Calculated properties

r²SCAN predicts that Pt₃Ge in P4/mbm, No. 127 has a theoretical VBM–CBM gap of 0.00 eV. r²SCAN predicts that MnCrTeSeBr in Pnma, No. 62 has a heat of formation of -0.81 eV/atom. r²SCAN predicts that NiSn₃S₆ in C2/m, No. 12 has a magnetic moment per atom of 0.00 μ_B/atom. RPBE against the same mixture predicts that K₂GdCuMo₂O₁₀ in P1̄, No. 2 (compare: mixture) has a ΔE_RPBE vs. competing-phase mixture of 30 meV per atom. GGA-PBE gives hcp Re in P63/mmc a magnetic moment per atom of 0.00 μ_B/atom. r²SCAN predicts that Li2Mn2O5 in P-1 has a theoretical VBM–CBM gap of 1.49 eV. r²SCAN predicts that PbSiO₃ in Pna2₁, No. 33 has a theoretical smallest direct gap of 4.00 eV. r²SCAN+rVV10 gives BaSb in P6₃/mmc, No. 194 a heat of formation of -1.20 eV/atom. GGA-PBE gives DyRhSi in Pnma, No. 62 a heat of formation of -1.05 eV/atom. r²SCAN gives Li₂ZnIn₂S₅ in P1̄, No. 2 a theoretical VBM–CBM gap of 1.28 eV. r²SCAN gives Ti₃Ni in Pm3̄n, No. 223 a calculated density of 5.63 g cm⁻³, a ΔE vs. competing phases of 32 meV per atom, a cohesive energy of 4.85 eV/atom and a D(E_F) of 0.87 per eV per atom. r²SCAN gives Sc₃BePb in Pm3̄m, No. 221 a magnetic moment per atom of 0.00 μ_B/atom. GGA-PBE predicts that NaMg2MnTe4 in Pmn21 has a calculated density of 3.75 g cm⁻³, a ΔE vs. competing phases of 118 meV per atom, a cohesive energy of 2.78 eV/atom and a D(E_F) of 0.54 per eV per atom. r²SCAN gives Sr₃MnFeO₇ in I4mm, No. 107 (remark: the magnetic order is undecided) a highest magnetic moment on any atom of 3.07 Bohr magnetons, a magnetization of 0.00 T, an absolute spin polarisation at the Fermi level of 0.0 % and an energy advantage of parallel spin alignment over the best alternative arrangement of -5 meV per magnetic atom. r²SCAN gives MnFeBO₄ in Pnma, No. 62 a calculated density of 4.67 g cm⁻³, a ΔE vs. competing phases of 36 meV per atom and a cohesive energy of 5.71 eV/atom. r²SCAN+rVV10 with independent particles and HSE06's gap, where absorption reaches 1 per μm predicts that double perovskite Cs₂AgGaBr₆ (gap: HSE06, wavelength: 589, thickness: 500) (remark: 0.81 eV above the gap) has an optical absorption edge taken at α = 1 μm⁻¹ of 1.86 eV.